Formula & Space group & Functional & Mean imaginary part of the interband dielectric function from 800 to 2500 nm \\
\hline
LaPtSb & P3m1, no. 156 & r2SCAN+rVV10 & 13 \\
ScZr₄Zn₅ & P4/mmm, no. 123 & r²SCAN & 30 \\
CuGa2Te4 & P-42m & r2SCAN+rVV10 & 3.8 \\
Ti2Mo2Ni & I4/mmm & r²SCAN & 53 \\